First-principles data

formula  symmetry  functional  correction by AFQMC to the cohesive energy [eV per atom]
AgF  F-43m  AFQMC on cohesion (against r2SCAN)  -0.03
lead zirconium oxide PbZrO4  P2/c, #13  AFQMC on cohesion (against r2SCAN)  0.18
Sr2ZnTeO6  C2/m  AFQMC on cohesion (against r2SCAN)  -0.06
ordered BeSn0.5Ge0.5P2  I-4, #82  AFQMC on cohesion (against r2SCAN)  0.06
Ag2ZrTeO6  R3, #146  AFQMC on cohesion (against r2SCAN)  0.01
beta-gallium oxyhydroxide  -  AFQMC on cohesion (against r2SCAN+rVV10)  -0.09
sodium thioarsenate  I-43m, #217  AFQMC on cohesion (against r2SCAN)  0.10
Ca3(PO4)2  R-3m  AFQMC on cohesion (against r2SCAN)  -0.08
strontium magnesium fluoride  Cmc21, #36  AFQMC on cohesion (against r2SCAN)  -0.06
BaCaNI  R-3m, #166  AFQMC on cohesion (against r2SCAN+rVV10)  -0.24
silver cadmium bromide Ag2CdBr4  Cmmm, #65  AFQMC on cohesion (against r2SCAN+rVV10)  -0.12
potassium zinc arsenide K4ZnAs2  R-3m, #166  AFQMC on cohesion (against r2SCAN+rVV10)  -0.17